When Co3TaTi2 [Cm] is calculated with PBEsol, the density of states within about 0.4 eV of the Fermi level is 0.993 states/eV per atom.